DFT results

HISS+SOC predicts that VTiCN (P4/nmm, tetragonal) has a DOS near E_F (about ±0.2 eV) of 0.393 states/eV per atom.
MVS predicts that HfZrSe3Te (P3m1, trigonal) (-2.25% strain applied along the [1-100] axis) has a DOS near E_F (about ±0.2 eV) of 0.113 states/eV per atom.
optPBE-vdW gives the Hf-W-Mn compound Hf2W3Mn (R-3m, rhombohedral) a DOS near E_F (about ±0.2 eV) of 0.580 states/eV per atom.
optB86b-vdW gives the Co-Ga compound Co3Ga (Fm-3m, cubic) (remark: doubtful: the run may have ended in a false, metastable or unconverged electronic or spin state) a DOS near E_F (about ±0.2 eV) of 2.865 states/eV per atom, an average band velocity magnitude at E_F of 0.931 10⁵ m/s, a spin polarisation in the vicinity of the Fermi level of -16.21 % and a highest spin moment of any atom of 0.742 μ_B.
HSE06 predicts that the Ni-Cu-Al compound NiCu3Al4 (P4/mmm, tetragonal) has a DOS near E_F (about ±0.2 eV) of 0.164 states/eV per atom.
HSE06 predicts that AgSbSn (I4mm, tetragonal) (remark: doubtful: it relaxed to a cell whose proportions differ from the given one's by over 8%) has a DOS near E_F (about ±0.2 eV) of 0.323 states/eV per atom and an average band velocity magnitude at E_F of 10.72 10⁵ m/s.
HISS gives the titanium molybdenum tantalum silicide TiMo2TaSi4 (Pmm2, orthorhombic) (+3% axial strain along [010] at fixed cross-section) a DOS near E_F (about ±0.2 eV) of 0.292 states/eV per atom, an E_strained − E_unstrained of 15.21 meV atom⁻¹ and a longitudinal stress in uniaxial tension (+) or compression (−) of 11.23 GPa.
r2SCAN predicts that the Zr-Mg-Al compound Zr2MgAl (Cmmm, orthorhombic) (lattice parameters set to Zr2ZnAl values) has a DOS near E_F (about ±0.2 eV) of 0.761 states/eV per atom, a Drude ħω_p (rms average over x, y and z) of 4.050 eV and an orientation-averaged ρλ product of 13.04 10⁻¹⁶ Ω m².
r2SCAN+SOC predicts that Nb3TiCN3 (P4mm, tetragonal) has a DOS near E_F (about ±0.2 eV) of 0.435 states/eV per atom.
r2SCAN gives the Ir-Au compound Ir3Au (R-3m, rhombohedral) a DOS near E_F (about ±0.2 eV) of 0.872 states/eV per atom, an average band velocity magnitude at E_F of 5.495 10⁵ m/s, a Voigt–Reuss–Hill shear modulus of 122.7 GPa, a Hill-averaged Young's modulus of 323.2 GPa, a C11 of 548.7 GPa and a C12 of 200.7 GPa.
LDA gives the La-Ti-Pd-Au compound LaTi2PdAu (I4mm, tetragonal) a DOS near E_F (about ±0.2 eV) of 1.321 states/eV per atom.
vdW-DF-C09 predicts that the Ti-Cu-Zn-Al compound TiCuZnAl (Pmmm, orthorhombic) has a DOS near E_F (about ±0.2 eV) of 0.697 states/eV per atom and an average band velocity magnitude at E_F of 3.604 10⁵ m/s.
LDA predicts that γ′-TiNi3 has a DOS near E_F (about ±0.2 eV) of 0.458 states/eV per atom, an average band velocity magnitude at E_F of 1.997 10⁵ m/s, a Voigt–Reuss–Hill shear modulus of 114.0 GPa, a Hill-averaged Young's modulus of 294.5 GPa, a C11 of 348.8 GPa and a C12 of 179.8 GPa.
HSE06+D3(BJ) predicts that the zirconium vanadium sulfide ZrVS4 (Cm, monoclinic) has a DOS near E_F (about ±0.2 eV) of 0.143 states/eV per atom, a spin polarisation in the vicinity of the Fermi level of 87.77 %, a Voigt–Reuss–Hill shear modulus of 29.04 GPa, a Hill-averaged Young's modulus of 72.85 GPa, a highest spin moment of any atom of 1.045 μ_B and a Poisson's ratio (Hill) of 0.254.
PBEsol gives VGeO4 (I-4, tetragonal) a DOS near E_F (about ±0.2 eV) of 0.441 states/eV per atom, a spin polarisation in the vicinity of the Fermi level of 99.97 %, a Voigt–Reuss–Hill shear modulus of 10.57 GPa, a Hill-averaged Young's modulus of 26.21 GPa, a C11 of 36.25 GPa and a C12 of -5.50 GPa.
rSCAN gives MoSi2-type Au2Al (I4/mmm) (-0.5% biaxial strain in the (001) plane) a DOS near E_F (about ±0.2 eV) of 0.222 states/eV per atom and an average band velocity magnitude at E_F of 12.30 10⁵ m/s.
r2SCAN+D3(BJ)-ATM gives the potassium copper phosphide KCu4P3 (R-3m, rhombohedral) a DOS near E_F (about ±0.2 eV) of 0.437 states/eV per atom.
r2SCAN predicts that the Mg-Ta-In compound Mg2TaIn (P4/mmm, tetragonal) has a DOS near E_F (about ±0.2 eV) of 0.356 states/eV per atom, an average band velocity magnitude at E_F of 5.257 10⁵ m/s, a Drude ħω_p (rms average over x, y and z) of 4.070 eV, an intraband plasma frequency ω_p (E ∥ ab) of 4.138 eV, a c-axis Drude plasma frequency of 3.930 eV and an orientation-averaged ρλ product of 20.11 10⁻¹⁶ Ω m².
PBEsol predicts that the Au-Cu compound Au3Cu5 (Cmmm, orthorhombic) has a DOS near E_F (about ±0.2 eV) of 0.293 states/eV per atom.
PBEsol predicts that the Ti-Ir-Pt-Co compound TiIrPtCo (Pmmm, orthorhombic) has a DOS near E_F (about ±0.2 eV) of 0.625 states/eV per atom, an average band velocity magnitude at E_F of 3.984 10⁵ m/s, a Voigt–Reuss–Hill shear modulus of 168.7 GPa, a Hill-averaged Young's modulus of 421.2 GPa, a Poisson's ratio (Hill) of 0.248 and a longitudinal wave velocity of the polycrystalline aggregate of 5.717 km/s.
PBEsol+SOC gives the lanthanum cobalt silicide LaCo2Si2 (I4/mmm, tetragonal) (lattice parameters set to LaOs2Si2 values) a DOS near E_F (about ±0.2 eV) of 0.761 states/eV per atom, a highest spin moment of any atom of 0.651 μ_B and a largest magnitude of the atomic orbital moment μ_L of 0.033 μ_B.
HISS predicts that the calcium copper germanide CaCuGe (P-6m2, hexagonal) (remark: doubtful) has a DOS near E_F (about ±0.2 eV) of 0.260 states/eV per atom and an average band velocity magnitude at E_F of 8.258 10⁵ m/s.
PBEsol gives the Y-Co-In compound YCoIn2 (Cmcm, orthorhombic) a DOS near E_F (about ±0.2 eV) of 0.775 states/eV per atom.
r2SCAN+SOC gives the indium aluminum gallium sulfide In2AlGaS4 (I-42m, tetragonal) (lattice parameters set to In2AlGaSe4 values) a DOS near E_F (about ±0.2 eV) of 0.109 states/eV per atom.
revTPSS predicts that rutile-type tungsten dioxide (-1% (100) biaxial strain) has a DOS near E_F (about ±0.2 eV) of 0.230 states/eV per atom.
PBEsol predicts that Mo2TaNbC4 (Pmm2) (on the lattice of Ti2TaNbC4) has a DOS near E_F (about ±0.2 eV) of 0.436 states/eV per atom.
r2SCAN predicts that the Sr-Ir-Cu-Zn compound SrIrCuZn (R3m, rhombohedral) (-0.5% strain applied along the [1-100] axis) has a DOS near E_F (about ±0.2 eV) of 0.424 states/eV per atom, an average band velocity magnitude at E_F of 5.070 10⁵ m/s, an E_strained − E_unstrained of 0.218 meV atom⁻¹ and a longitudinal stress in uniaxial tension (+) or compression (−) of -0.667 GPa.
LDA predicts that the Mo-Cu-Rh compound Mo2CuRh (I4/mmm, tetragonal) has a DOS near E_F (about ±0.2 eV) of 1.108 states/eV per atom and an average band velocity magnitude at E_F of 3.389 10⁵ m/s.
PBEsol predicts that the Sr-Rh-Sn compound SrRh3Sn2 (P6mm, hexagonal) (remark: doubtful) has a DOS near E_F (about ±0.2 eV) of 0.455 states/eV per atom.
PBEsol predicts that the niobium platinum silicide NbPtSi (P4/nmm, tetragonal) has a DOS near E_F (about ±0.2 eV) of 0.500 states/eV per atom, a Voigt–Reuss–Hill shear modulus of 98.48 GPa, a Hill-averaged Young's modulus of 258.4 GPa, a C11 of 311.2 GPa, a C12 of 219.1 GPa and a C13 of 147.4 GPa.
HSE06 predicts that the Y-Ru-Au compound Y3RuAu2 (P4/mmm, tetragonal) has a DOS near E_F (about ±0.2 eV) of 0.501 states/eV per atom.
PBEsol+D3(BJ)+SOC gives Ga4NAs3 (Pmm2, orthorhombic) (lattice parameters set to Ga4NP3 values) a DOS near E_F (about ±0.2 eV) of 0.035 states/eV per atom.